According to OFR2, NpSi3 (P4/mmm) has a net magnetic moment of 0.0 μB per atom.
According to optB88-vdW, Zr3CrSi4C8 (P1) has a net magnetic moment of 0.0 μB per atom.
According to HSE06, Mn2Al5Ga (Pbam) (remark: not the ground state) has a net magnetic moment of 0.0 μB per atom.
At the rev-vdW-DF2 level, TiVPtS6 (Cm) (-3% biaxial strain in the (010) plane, other dimensions held) shows a net magnetic moment of 0.1 μB per atom.